Simulation summary

When Y$_{2}$Au$_{2}$Bi(100) in P4/mbm (film 11.8 angstroms in thickness) is calculated with r2SCAN, the density of states within about 0.2 eV of the Fermi level is 0.629 states/eV per atom. We ran sX-LDA on ordered In$_{0.4}$Al$_{0.6}$Sb in Imm2 and found that its calculated smallest direct gap is 0.843 eV and its hole mass (harmonic mean over directions) is 0.302 m_e. We ran r2SCAN on Ga substituting for In (site 2 of 3) in Ba2AgZn3In4 in C222 (1 in 12) and found that its substitution energy is 0.19 eV. When Ga$_{8}$Al$_{3}$(100) in C2/m (film 12.8 angstroms in thickness) is calculated with LDA (remark: doubtful: it includes the strain energy of another functional's geometry), the surface energy is 0.77 J/m2. We ran LDA on a (10-10) film of Mg$_{2}$Ir$_{3}$Sb (≈8-Å-thick layer with the outermost Mg substituted by Cd, indices in the ordered crystal's lattice basis) and found that its density of states within about 0.2 eV of the Fermi level is 0.641 states/eV per atom. We ran r2SCAN on an Al dopant on a Mg site ($\mathrm{Al_{Mg}}$) in ordered Mg$_{0.5}$Zn$_{0.5}$La$_{2}$ in P4/mmm (substitution level 1/4) and found that its lattice constant a is 3.911 Å, its lattice constant c is 12.28 Å, its mean distance from the doped site to its 8 nearest neighbours is 3.308 Å and its change in volume per atom is -0.932 %. We ran r2SCAN on the (100) surface of RhNi3 in I4/mmm (3.5 Å film) and found that its work function is 4.94 eV. When neutral interstitial Pd ($\mathrm{Pd_{i}}$) in CaPd$_{4}$Al$_{6}$ in P$\bar{6}$m2 (33-atom supercell) is calculated with r2SCAN, the largest shift of a host atom is 0.469 Å. We ran r2SCAN+SOC on the (101) surface of Nb2Cu in I4/mcm (9.5 Å film) (remark: doubtful: it includes the strain energy of another functional's geometry) and found that its surface energy is 2.43 J/m2. When a neutral In vacancy ($\mathrm{V_{In}}$) (site 2 of 2) in In$_{4}$GaAlN$_{6}$ in R3 (24-atom supercell) is calculated with HSE06, the calculated gap between filled and empty levels is 0.000 eV, the net spin moment of the cell is 3 μB and the largest spin moment on one atom is 0.563 μB. We ran PBEsol on S substituting for O (site 4 of 4) in beta-Li3TaO4 in C2/c (1 in 16) and found that its substitution energy is 3.84 eV. We ran WC on Cr2B in I4/mcm and found that its density of states within about 0.4 eV of the Fermi level is 0.834 states/eV per atom. When Pd$_{3}$CuGa$_{2}$(110) in P4/mmm (film 8.8 angstroms in thickness) is calculated with r2SCAN, the surface energy is 1.04 J/m2. When a neutral Yb vacancy ($\mathrm{V_{Yb}}$) in Yb$_{4}$Bi$_{3}$ in I$\bar{4}$3d (ytterbium-rich, 28 atoms/cell) is calculated with MACE-MPA-0 (machine-learned potential), the defect formation energy is 2.89 eV. We ran PBEsol on CuAl2-type CuIn2 in I4/mcm and found that its volume is 19.1 Å³/atom. When ScPd$_{14}$Zn in P4/mmm is calculated with HSE06, the density of states within about 0.4 eV of the Fermi level is 0.723 states/eV per atom. When strontium zincate in R$\bar{3}$m is calculated with HSE06, the energy of formation is -2.06 eV/atom. We ran HSE06 on a Bi dopant on a S site ($\mathrm{Bi_{S}}$) (site 2 of 6) in Hg$_{2}$Zn$_{5}$S$_{6}$Te in R3m (substitution level 1/18) (remark: doubtful) and found that its net spin moment of the cell is 0.000 μB and its largest spin moment on one atom is 0.043 μB. We ran N12 on Hf$_{2}$ZrN(100) in Cmmm (film 9.6 angstroms in thickness) and found that its density of states within about 0.2 eV of the Fermi level is 0.807 states/eV per atom. When the (11-20) surface of MgPb2Sn2S5 in R3m (4.0 Å film) is calculated with MACE-MPA-0 (machine-learned potential), the surface energy is 0.10 J/m2. When MgCdSSe in Pm is calculated with PBEsol, the lowest optical phonon at the zone centre (negative if imaginary) is 43.92 cm⁻¹. When NbPdSi(010) in Pnma (film 3.7 angstroms in thickness) is calculated with optB88-vdW, the work function is 4.66 eV. We ran RS-DDH on Te3SeO8 in Pm and found that its calculated band gap is 5.23 eV. We ran PBEsol+U on Fe$_{2}$Nb$_{2}$O$_{7}$(110) in C2/m (film 10.0 angstroms in thickness) (remark: doubtful: it includes the strain energy of another functional's geometry) and found that its surface energy is -0.07 J/m2. When CoCu$_{3}$ in P$\bar{6}$m2 is calculated with AM05, the density of states within about 0.2 eV of the Fermi level is 0.665 states/eV per atom, the mean Fermi velocity is 4.234 10⁵ m/s, the spin polarisation near the Fermi level is -48.54 % and the largest spin moment on one atom is 1.507 μB. We ran HSE06 on a Se dopant on an O site ($\mathrm{Se_{O}}$) (site 7 of 8) in SrTa$_{2}$V$_{2}$O$_{11}$ in Cm (substitution level 1/22) and found that its calculated widest gap near the Fermi level is 2.895 eV and its calculated gap between filled and empty levels is 2.895 eV. We ran LDA on RbNaPtC$_{6}$N$_{6}$ in P312 (remark: doubtful: it includes the strain energy of another functional's geometry) and found that its energy of mixing from Na2PtC6N6 and Rb2PtC6N6 in the P-31m structure is 3.326 meV/atom. We ran r2SCAN on NiPtBi$_{2}$(11$\bar{2}$0) in P$\bar{3}$m1 (film 6.4 angstroms in thickness) and found that its surface energy is 0.80 J/m2. When Ta$_{2}$NbSe$_{6}$H$_{3}$ in Cm is calculated with optB88-vdW, the hole mass (harmonic mean over directions) is 1.120 m_e and the energy of mixing from TaSe2H and NbSe2H in the R3m structure is -0.730 meV/atom. We ran MACE-MPA-0 (machine-learned potential) on substitutional Mo ($\mathrm{Mo_{Ag}}$) in hcp metallic silver in P6$_{3}$/mmc (substitution level 1/36) and found that its substitution energy is 2.64 eV. When Zr5Pb3Te in P63/mcm is calculated with r2SCAN, the lattice constant a is 8.847 Å and the lattice constant c is 6.182 Å. We ran evGW@r2SCAN on BiSbGeO$_{5}$ in Cm and found that its calculated band gap is 4.08 eV.